DFT results

Compound & Space group & System & Theory & Remark & Result \\
\hline
CaMgSi2O6 glass & - & reaction Ca-O + NH3 → Ca-NH2 + H-O of one molecule with one Ca-O bond, one representative 2.36 Å Ca–O bond, attacked Ca bonded to 6 O, leaving O bonded to 1 Si, 1 Mg and 1 Ca at 104° and 129° to the bond & rev-vdW-DF2 on r2SCAN+rVV10 geometries & the same calculation in r2SCAN+rVV10 missed its lab check on reaction energies; a learned potential made the glass; other bonds change too; the search is unsure in glasses with a metal; the attacked bond doesn't fully break & ΔE_r with respect to the isolated gas molecule and the empty glass host (exothermic if < 0) 1.87 eV \\
α-quartz SiO2 & P3221 & Ge on Si's site next to interstitial H, net spin 1 μB at charge 0 and 0 μB at charge -1 & DD-r2SCAN & it has rearranged away from the named sites; one charge is never the lowest (negative U); such barriers missed their lab check, and real ones can be far lower & classical activation energy for electron capture at charge 0, from the CC diagram 1.73 eV; E_b (Marcus), electron capture, q = 0 0.72 eV \\